{"compound": "cubic double perovskite Cs2AgInBr6", "system": "at 6 GPa", "method": "PBE", "remark": "without LO-TO splitting", "maximum zone-center phonon frequency (no LO-TO splitting) [cm⁻¹]": 216}